Computed values

Task: estimate the MACE-MPA-0 (machine-learned potential) result for B4AsPSb2 [No. 111].
Answer: mixing energy relative to B2AsSb and B2PSb in the P-4m2 structure -9.340 meV atom⁻¹